Calculated properties

At the PBEsol level, an atomically thin sheet of WMoS₄ (ε_yy = +6%, other strain components zero, y in-plane and ⊥ shortest lattice vector) shows a lowest optical phonon at the zone centre (negative if imaginary) of 130.3 cm⁻¹.

At the SevenNet-0 (machine-learned potential) level, Ge₂STe (space group Cm) (remark: doubtful: it relaxed to a cell whose proportions differ from the given one's by over 8%) shows a volume of 27 Å³/atom.

At the PBEsol level, VTa (space group Cmmm) (remark: without LO-TO splitting) shows a highest zone-center phonon of 220 cm-1.

At the PBEsol level, W2Co2CuAl3 (space group Pmmm) (at 4 GPa) shows a density of states within about 0.2 eV of the Fermi level of 0.756 states/eV per atom.

At the PBE+D3(BJ) level, WMoSe₄ (space group P6̄m2) (+4.5% (0001) biaxial strain) shows a volume of 21 Å³/atom.

At the PBEsol level, YSc2In2N5 (space group R-3m) (+1.6% biaxial strain in the (0001) plane) shows a volume of 13 Å³/atom.

At the LDA level, CaSnTi₂O₆ (space group P4/mmm) (remark: doubtful: it includes the strain energy of another functional's geometry) shows a formation energy of -3.0 eV/atom.

At the PBE+D3 level, Al₄TeSe₂S (space group P3m1) (shear strain of +1.5% between the [11̄00] and [0001] directions) shows a calculated smallest direct gap of 1.206 eV.

According to GFN1-xTB (tight binding), GeSi₄C₄Sn (space group P3m1) (-1% (101̄0) biaxial strain) has a volume of 13 Å³/atom.

At the rev-vdW-DF2 level, AuZn₄Al₅ (space group Cm) (remark: doubtful: it includes the strain energy of another functional's geometry) shows a formation energy of 0.0 eV/atom.

At the PBE level, WNb (space group P2₁/m) shows a density of states within about 0.2 eV of the Fermi level of 0.623 states/eV per atom and a mean Fermi velocity of 6.499 10⁵ m/s.

At the PBEsol level, Co₂ZrSi₂ (space group I4/mmm) (-0.75% axial strain in the [110] direction) shows a density of states within about 0.2 eV of the Fermi level of 0.501 states/eV per atom, an energy relative to the unstrained cell of 0.715 meV/atom and a uniaxial stress, positive in tension of -2.498 GPa.

According to PBEsol, Sc₂AlAs₃ (space group P6̄m2) has a volume of 20 Å³/atom.

At the MACE-MPA-0 (machine-learned potential) level, NiCo5Pd2 (space group P3m1) (+3% biaxial strain in the (0001) plane) shows a volume of 13 Å³/atom.

At the r²SCAN level, SrVP₂ (space group Cmce) shows a density of 3.530 g/cm³, a mean distance to the nearest neighbour of 2.437 Å, a lattice constant a of 6.585 Å, a lattice constant b of 12.88 Å, a lattice constant c of 8.901 Å and a mean distance from the P site to its 2 nearest neighbours of 2.258 Å.

At the PBEsol level, CrMnTe₂ (space group P3̄m1) (with the lattice vectors of CrFeTe₂) shows a mean Fermi velocity of 2.220 10⁵ m/s, a spin polarisation near the Fermi level of -36.29 % and a largest spin moment on one atom of 2.661 μB.

At the PBEsol level, Pb₃LaTa₃O₁₂ (space group R3m) shows a density of 9.943 g/cm³, a mean distance to the nearest neighbour of 2.062 Å, a lattice constant a of 5.657 Å, a lattice constant c of 27.04 Å and a mean distance from the Pb site to its 12 nearest neighbours of 2.823 Å.

According to PET-OMat-S (machine-learned potential), NbSi₂CGe₂ (space group Imm2) has a formation energy of 0.3 eV/atom.

According to PBEsol, Ti₄C₃N (space group R3̄m) has a density of 5.138 g/cm³, a mean distance to the nearest neighbour of 2.122 Å, a lattice constant a of 3.023 Å, a lattice constant c of 29.58 Å and a mean distance from the Ti site to its 6 nearest neighbours of 2.137 Å.

According to PBE, BaSrCuO₃ (space group Imm2) (ε_biax = +2% in the (001) plane, all other strains zero) has a mean distance to the nearest neighbour of 2.194 Å, a shortest distance from O to its first shell of neighbours of 1.926 Å and a longest distance from O to its first shell of neighbours of 2.091 Å.

At the optB88-vdW level, MoSeTe (space group P3m1) shows a volume of 24 Å³/atom.

According to AM05, TaSbO₅ (space group P2/m) (+1.6% (001) biaxial strain) (remark: doubtful: it includes the strain energy of another functional's geometry) has an energy relative to the unstrained cell of 13.88 meV/atom.

According to HSE06, HfSiO₄ (space group P3̄m1) has a calculated band gap of 5.3 eV. Experimentally, HfSiO4 (amorphous) has a band gap of 6.0 eV.

At the PBE level, BaPbOS (space group R3m) (remark: doubtful: the cell is unstable against strain in DFT) shows an elastic constant C11 of 55.92 GPa, an elastic constant C12 of 63.46 GPa, an elastic constant C13 of 31.64 GPa, an elastic constant C33 of 71.43 GPa, an elastic constant C44 of 15.18 GPa and a shear modulus (Hill average) of 12.89 GPa.